monolayer PbSnSeTe adopting the SnS structure, with Sn and Te located above Pb and Se, PE phase, fully optimized cell by r²SCAN+rVV10 (remark: not checked against measurements) -> total energy minus that of the polar form 1.52 meV per 4-atom cell